Simulation summary

| compound | case | theory | remark | result |
|---|---|---|---|---|
| P at the Σ3 (111)[1-10] symmetric tilt grain boundary (coherent twin) in fcc Ir | substituting for Ir, 3.12 solute atoms per nm² | PBEsol + Landauer transport | the same calculation in r2SCAN missed its lab check on pure metals' clean boundaries; may not be converged | specific resistance added to the clean boundary's 0.293 fΩ m²; specific resistance 0.390 fΩ m²; mean electron reflection probability 42.7 %; Landauer conductance per area 1.095 ×10¹⁵ S/m² |
| beta-Si$_{3}$N$_{4}$ | silicon-site mercury ($\mathrm{Hg_{Si}}$), net spin 1 μB at charge -3 and 0 μB at charge -4 | HSE06 + one-dimensional multiphonon theory | it has rearranged away from the named sites; one charge is never the lowest (negative U); an unsure charge correction; other routes probably dominate; the repulsion is overstated; such values missed their lab check badly, and real capture can be far faster | direct multiphonon capture cross-section at 300 K (electron capture at charge -3) 4.3e-24 cm²; direct multiphonon capture cross-section at 450 K (electron capture at charge -3) 3.5e-23 cm²; direct multiphonon capture coefficient at 300 K (electron capture at charge -3) 5.9e-17 cm³/s; activation energy of the capture cross-section near 300 K (electron capture at charge -3) 0.15 eV |